DFT (PBEsol) gives SiSn (Cm) an enthalpy of formation of 0.13 eV per atom. WC predicts that Pb3Sn (P3m1) has an enthalpy of formation of 0.30 eV per atom. PET-OMAD-S (machine-learned potential) predicts that defect chalcopyrite In2CdSe4 has an enthalpy of formation of -0.54 eV per atom. DFT (PBE) predicts that RuS2 (Pnnm) has an enthalpy of formation of -0.54 eV per atom. Experiment gives RuS2 (laurite, Pa-3) a formation enthalpy of -0.689 eV/atom. DFT (PBE) predicts that a two-dimensional (2D) nanosheet of ordered Hf0.75Zr0.25Se0.25S1.75 has an enthalpy of formation of -1.56 eV per atom. DFT-LDA gives MgCaO4 (P2_1/c) (remark: doubtful: it includes the strain energy of another functional's geometry) an enthalpy of formation of -2.13 eV per atom. DFT (PBEsol) predicts that ordered Zr0.25Ti0.75PdSn (P-43m) has an enthalpy of formation of -0.67 eV per atom. DFT (PBEsol) predicts that Al2CoRu (P4/mmm) has an enthalpy of formation of -0.60 eV per atom.